Simulation summary

| compound | space group | system | functional | calculated bandgap [eV] |
|---|---|---|---|---|
| Ni6Cu5Al | Immm | +2% uniaxial strain along [010], other dimensions held | r2SCAN meta-GGA | 0.0 |